1. rutile titanium dioxide (space group P42/mnm), Cr-on-Ti substitution, spin-polarized, total moment 1 μB at charge state +1 and 2 μB at charge state 0: DFT (r2SCAN) (remark: depends on the cell's size; such energies were too low in their lab check) vertical optical emission energy, conduction band to defect, charge +1 before capture 0.81 eV
2. 4H-silicon carbide, defect pair of the F interstitial and a Si vacancy, h configuration on the Si sublattice, M(q = 0) = 1 μ_B, M(q = -1) = 2 μ_B: HISS (remark: the spin is unsure; may be a broken-symmetry spin state; such values missed their lab check) vertical optical emission energy, conduction band to defect, charge 0 before capture 0.95 eV, vertical photoionisation energy for electron release from charge state -1 1.88 eV, vertical emission energy for radiative capture of a hole by the defect in charge state -1 1.80 eV, optical ionization energy (vertical) for hole detrapping from charge 0 2.73 eV
3. C (space group Fd-3m), Zn on C's site, net spin 1 μB at charge -1 and 0 μB at charge -2: hybrid DFT (HSE06) (remark: such energies were too low in their lab check) vertical optical emission energy, conduction band to defect, charge -1 before capture 2.14 eV, vertical photoionisation energy for electron release from charge state -2 2.44 eV, vertical emission energy for radiative capture of a hole by the defect in charge state -2 2.85 eV, optical ionization energy (vertical) for hole detrapping from charge -1 3.16 eV
4. alpha-quartz SiO2 (space group P3221), Sn on Si's site next to interstitial H, net spin 1 μB at charge 0 and 0 μB at charge -1: hybrid DFT (HSE06) (remark: it has rearranged away from the named sites; such energies were too low in their lab check) vertical optical emission energy, conduction band to defect, charge 0 before capture 1.58 eV, vertical photoionisation energy for electron release from charge state -1 4.84 eV, vertical emission energy for radiative capture of a hole by the defect in charge state -1 2.98 eV, optical ionization energy (vertical) for hole detrapping from charge 0 6.25 eV
5. sapphire (alumina), As-on-O substitution, spin state with total moment 0 μB for defect charge +3 and 1 μB for defect charge +2, metastable form of the defect at charge +3: HISS (remark: it has rearranged away from the named sites; one charge is never the lowest (negative U); such values missed their lab check) vertical optical emission energy, conduction band to defect, charge +3 before capture 3.32 eV, vertical photoionisation energy for electron release from charge state +2 8.00 eV, vertical emission energy for radiative capture of a hole by the defect in charge state +2 1.45 eV, optical ionization energy (vertical) for hole detrapping from charge +3 6.12 eV
6. wurtzite zinc oxide, defect pair of an O vacancy and a Ga-on-Zn substitution, spin-polarized, total moment 1 μB at charge state +2 and 0 μB at charge state +1: DFT (r2SCAN) (remark: one charge is never the lowest (negative U); the pair isn't bound at some charges; one charge would lose its carrier to a band; such energies were too low in their lab check) vertical optical emission energy, conduction band to defect, charge +2 before capture 0.31 eV, optical ionization energy (vertical) for hole detrapping from charge +2 0.95 eV
7. hexagonal lanthanum oxide, Cr-on-La substitution, spin-polarized, total moment 5 μB at charge state -2 and 4 μB at charge state -3: HISS (remark: one charge is never the lowest (negative U); the spin is unsure; it has rearranged away from the named sites; the host also self-traps holes; such values missed their lab check) vertical emission energy for radiative capture of a hole by the defect in charge state -3 4.51 eV
8. tungstenite (tungsten disulfide) (space group P63/mmc), C-on-S substitution, spin-polarized, total moment 0 μB at charge state 0 and 1 μB at charge state -1: DD-r2SCAN (remark: such values missed their lab check) vertical optical emission energy, conduction band to defect, charge 0 before capture 0.93 eV, vertical photoionisation energy for electron release from charge state -1 1.10 eV, vertical emission energy for radiative capture of a hole by the defect in charge state -1 0.41 eV, optical ionization energy (vertical) for hole detrapping from charge 0 0.58 eV
9. polar orthorhombic hafnium oxide (space group Pca21), Sr-on-Hf substitution, spin state with total moment 2 μB for defect charge +2 and 1 μB for defect charge +1, metastable form of the defect at charge +1: HISS (remark: the same atoms are lower as another defect; such values missed their lab check) vertical optical emission energy, conduction band to defect, charge +2 before capture 4.34 eV, optical ionization energy (vertical) for hole detrapping from charge +2 2.63 eV
10. germanium-I, defect pair of substitutional S and substitutional B, spin-polarized, total moment 0 μB at charge state +1 and 1 μB at charge state 0: HISS (remark: such values missed their lab check) vertical optical emission energy, conduction band to defect, charge +1 before capture 0.34 eV, vertical photoionisation energy for electron release from charge state 0 0.87 eV, vertical emission energy for radiative capture of a hole by the defect in charge state 0 0.20 eV, optical ionization energy (vertical) for hole detrapping from charge +1 0.72 eV
11. ZB gallium arsenide, Ir-on-Ga substitution, spin-polarized, total moment 1 μB at charge state +1 and 2 μB at charge state 0: DFT (r2SCAN) (remark: the spin is unsure; such energies were too low in their lab check) vertical optical emission energy, conduction band to defect, charge +1 before capture 0.41 eV, vertical photoionisation energy for electron release from charge state 0 0.64 eV, vertical emission energy for radiative capture of a hole by the defect in charge state 0 0.31 eV, optical ionization energy (vertical) for hole detrapping from charge +1 0.55 eV
12. IGZO (space group P2/m), defect pair of an In vacancy and an Al-on-Zn substitution, ordered-cation cell, In site, coordination number 6 (O), d_avg = 2.19 Å, M = 1 μB (q = +1), M = 2 μB (q = 0), metastable at q = +1: HISS (remark: the same atoms are lower as another defect; may be a broken-symmetry spin state; one charge is never the lowest (negative U); the spin is unsure; such values missed their lab check) vertical optical emission energy, conduction band to defect, charge +1 before capture 1.37 eV, optical ionization energy (vertical) for hole detrapping from charge +1 2.68 eV
13. ordered Hf0.5Zr0.5O2 (space group Pc), Rh-on-Hf substitution, spin-polarized, total moment 1 μB at charge state 0 and 0 μB at charge state -1: HISS (remark: the host also self-traps holes; such values missed their lab check) vertical emission energy for radiative capture of a hole by the defect in charge state -1 1.31 eV, optical ionization energy (vertical) for hole detrapping from charge 0 3.26 eV
14. monoclinic gallium oxide, defect pair of a Ga vacancy and a N-on-O substitution, CN(Ga site) = 4 O at 1.84 Å on average, CN(O site) = 3 Ga at 1.87 Å on average, total moment 2 μ_B in the 0 charge state and 1 μ_B in the -1 charge state: DD-r2SCAN (remark: one charge is never the lowest (negative U); the host also self-traps holes; such values missed their lab check) vertical emission energy for radiative capture of a hole by the defect in charge state -1 2.01 eV, optical ionization energy (vertical) for hole detrapping from charge 0 5.47 eV
15. monoclinic ZrO2 (space group P21/c), Ba on Zr's site, net spin 2 μB at charge +2 and 1 μB at charge +1: DFT (r2SCAN) (remark: the same atoms are lower as another defect; one charge would lose its carrier to a band; such energies were too low in their lab check) vertical optical emission energy, conduction band to defect, charge +2 before capture 3.24 eV
16. rutile GeO2 (space group P42/mnm), Rh on Ge's site, net spin 2 μB at charge +1 and 1 μB at charge 0: HISS (remark: such values missed their lab check) vertical optical emission energy, conduction band to defect, charge +1 before capture 3.40 eV, vertical photoionisation energy for electron release from charge state 0 4.92 eV, vertical emission energy for radiative capture of a hole by the defect in charge state 0 0.12 eV, optical ionization energy (vertical) for hole detrapping from charge +1 1.64 eV
17. cubic indium phosphide (space group F-43m), Tc-on-In substitution, spin-polarized, total moment 1 μB at charge state +1 and 0 μB at charge state 0: HISS (remark: such values missed their lab check) vertical optical emission energy, conduction band to defect, charge +1 before capture 1.13 eV, vertical photoionisation energy for electron release from charge state 0 1.36 eV, vertical emission energy for radiative capture of a hole by the defect in charge state 0 0.37 eV, optical ionization energy (vertical) for hole detrapping from charge +1 0.60 eV
18. zircon-type ZrSiO4, Al-on-Si substitution, spin-polarized, total moment 2 μB at charge state +1 and 1 μB at charge state 0: DD-r2SCAN (remark: the same atoms are lower as another defect; such values missed their lab check) vertical optical emission energy, conduction band to defect, charge +1 before capture 5.48 eV, optical ionization energy (vertical) for hole detrapping from charge +1 2.20 eV
19. c-boron nitride, Mg-on-B substitution, spin-polarized, total moment 2 μB at charge state +1 and 1 μB at charge state 0: hybrid DFT (HSE06) (remark: such energies were too low in their lab check) vertical optical emission energy, conduction band to defect, charge +1 before capture 5.36 eV, optical ionization energy (vertical) for hole detrapping from charge +1 0.43 eV
20. CaF2 (space group Fm-3m), Na on Ca's site, net spin 2 μB at charge +1 and 1 μB at charge 0: DD-r2SCAN (remark: such values missed their lab check) vertical optical emission energy, conduction band to defect, charge +1 before capture 6.24 eV, vertical photoionisation energy for electron release from charge state 0 12.62 eV, vertical emission energy for radiative capture of a hole by the defect in charge state 0 0.14 eV, optical ionization energy (vertical) for hole detrapping from charge +1 6.52 eV
21. rock-salt magnesium oxide, Sn-on-Mg substitution, spin-polarized, total moment 1 μB at charge state +1 and 0 μB at charge state 0: HISS (remark: one charge is never the lowest (negative U); such values missed their lab check) vertical optical emission energy, conduction band to defect, charge +1 before capture 1.18 eV, vertical photoionisation energy for electron release from charge state 0 4.21 eV, vertical emission energy for radiative capture of a hole by the defect in charge state 0 3.60 eV, optical ionization energy (vertical) for hole detrapping from charge +1 6.63 eV
22. hexagonal gallium nitride, defect pair of the H interstitial and a P-on-N substitution, spin state with total moment 1 μB for defect charge 0 and 0 μB for defect charge -1, metastable form of the defect at charge 0: DFT (r2SCAN) (remark: one charge is never the lowest (negative U); such energies were too low in their lab check) vertical optical emission energy, conduction band to defect, charge 0 before capture 0.38 eV, vertical photoionisation energy for electron release from charge state -1 1.62 eV, vertical emission energy for radiative capture of a hole by the defect in charge state -1 0.74 eV, optical ionization energy (vertical) for hole detrapping from charge 0 1.98 eV
23. zinc-blende boron arsenide, Mn-on-B substitution, spin-polarized, total moment 4 μB at charge state 0 and 5 μB at charge state -1: hybrid DFT (HSE06) (remark: such energies were too low in their lab check) vertical optical emission energy, conduction band to defect, charge 0 before capture 1.24 eV, vertical photoionisation energy for electron release from charge state -1 1.43 eV, vertical emission energy for radiative capture of a hole by the defect in charge state -1 0.40 eV, optical ionization energy (vertical) for hole detrapping from charge 0 0.58 eV
24. beta-silicon nitride (space group P63/m), defect pair of a C-on-Si substitution and a B-on-Si substitution, spin state with total moment 2 μB for defect charge +1 and 1 μB for defect charge 0, metastable form of the defect at charge 0: HISS (remark: such values missed their lab check) vertical optical emission energy, conduction band to defect, charge +1 before capture 4.11 eV, vertical photoionisation energy for electron release from charge state 0 6.41 eV, vertical emission energy for radiative capture of a hole by the defect in charge state 0 0.21 eV, optical ionization energy (vertical) for hole detrapping from charge +1 2.52 eV